Simulation summary

When a single Ge adatom on the clean (0001) surface of α-quartz SiO₂, reconstructed into siloxane bridges is calculated with transition-state theory on rev-vdW-DF2 with r2SCAN+rVV10's prefactor (remark: the same calculation in r2SCAN+rVV10 missed its lab check on barriers; the prefactor is assumed, and may be tenfold off), the rate per path of hopping in the second easiest direction (25 °C) is 4.4e+09 s⁻¹, the rate per path of hopping in the second easiest direction (100 °C) is 1.6e+10 s⁻¹ and the rate per path of hopping in the second easiest direction (250 °C) is 6.9e+10 s⁻¹.
We ran transition-state theory on HSE06//r2SCAN+rVV10 with r2SCAN+rVV10's prefactor on a lone O ad-atom directly on GaAs(110), with no layer in between (remark: the same calculation in r2SCAN+rVV10 missed its lab check on barriers; the saddle lies beneath the surface) and found that its rate per path of hopping in the second easiest direction (25 °C) is 2.6e-27 s⁻¹, its rate per path of hopping in the second easiest direction (100 °C) is 2.3e-19 s⁻¹, its rate per path of hopping in the second easiest direction (250 °C) is 2.5e-10 s⁻¹ and its rate per path of hopping in the second easiest direction (400 °C) is 2.6e-05 s⁻¹.
We ran transition-state theory on r2SCAN+rVV10 with PBEsol's prefactor on a silver adatom on rhodium (110) (remark: this method missed its lab check on barriers; the slab's magnetism may be an artefact) and found that its rate per path of hopping in the second easiest direction (25 °C) is 2.4e-05 s⁻¹, its rate per path of hopping in the second easiest direction (100 °C) is 0.065 s⁻¹, its rate per path of hopping in the second easiest direction (250 °C) is 530 s⁻¹ and its rate per path of hopping in the second easiest direction (400 °C) is 79000 s⁻¹.
We ran transition-state theory on RPBE with PBEsol's prefactor on a single S adatom on W(211) (remark: the same calculation in r2SCAN+rVV10 missed its lab check on barriers) and found that its rate per path of hopping in the second easiest direction (25 °C) is 16000 s⁻¹, its rate per path of hopping in the second easiest direction (100 °C) is 910000 s⁻¹, its rate per path of hopping in the second easiest direction (250 °C) is 9.1e+07 s⁻¹ and its rate per path of hopping in the second easiest direction (400 °C) is 1.2e+09 s⁻¹.